HISS run on MgZnS2 in I-42d, (110) surface, 3.9 Å film finished: calculated VBM–CBM gap = 4.7 eV
HISS run on CuGa3Ir4 in #69 finished: calculated VBM–CBM gap = 0.0 eV